Simulation summary

DFT (r2SCAN) gives Ga4As3N (space group P-43m) an absorption of a small sphere in water (400 to 700 nm) of 3.3 μm²/μm³ and an absorption of a small sphere in water (700 to 1350 nm) of 2.1 μm²/μm³.